Simulation summary

We ran EAM (force field) on Ti$_{3}$Mo$_{4}$ (space group R-3m) and found that its G$_{Hill}$ is 86.94 GPa, its E$_{Hill}$ is 224.3 GPa, its elastic stiffness c11 is 307.8 GPa, its elastic stiffness c12 is 123.6 GPa, its elastic stiffness c13 is 108.4 GPa and its elastic stiffness c33 is 305.5 GPa.

When GaAl$_{4}$PN$_{4}$ (space group P1) is calculated with LMBJ, the theoretical energy band gap is 3.31 eV.

We ran PBEsol on RaSrBr$_{4}$ (space group R-3m) (+3% equibiaxial strain in (0001), other strain components zero) and found that its min. optical phonon freq. at Γ (imag. as negative) is 39.39 cm⁻¹, its ε$_{∞}$ (isotropic average) is 3.276, its directionally averaged long-wavelength refractive index is 1.810 and its Δn (n$_{e}$ − n$_{o}$) is -0.002.

When Lu2AsBi (space group R-3m) (+1.2% biaxial strain in the (0001) plane) is calculated with CHGNet 0.3.0 (machine-learned potential), the average volume per atom is 26.5 Å3/atom.